Task: estimate the LDA result for Ca₄Cl₅F₃ in P4̄3m.
Answer: ΔEf -3.2 eV per atom

Q: What does PET-OMAD-S (machine-learned potential) give for Zn₄Mg₃S₃Se₄ in Imm2?
A: The ΔEf is -1.0 eV per atom.

Q: What does LDA give for Sn2Pb5GeTe2Se6 in Cm (remark: doubtful: it includes the strain energy of another functional's geometry)?
A: The ΔEf is -0.3 eV per atom.

Q: What does PBE give for Zr4AsP7 in Pm (remark: doubtful: it includes the strain energy of another functional's geometry)?
A: The ΔEf is -1.0 eV per atom.

Task: estimate the LDA result for ordered W₀.₇₅Mo₀.₂₅N in Pmn2₁.
Answer: ΔEf -0.6 eV per atom

Q: What does PBE+D3(BJ) give for copper indium selenide (CuInSe₂) in P3m1 (remark: doubtful: it includes the strain energy of another functional's geometry)?
A: The ΔEf is -0.3 eV per atom.
As measured, CuInSe2 (I-42d) has a formation enthalpy of -0.52 eV/atom.

Task: estimate the PBE+D3(BJ) result for a nanosheet of Sn₂HfSe₆ in C2/m (1L).
Answer: ΔEf -0.6 eV per atom

Q: What does optB88-vdW give for ordered PtS₀.₄Se₁.₆ in C2/m?
A: The ΔEf is -0.4 eV per atom.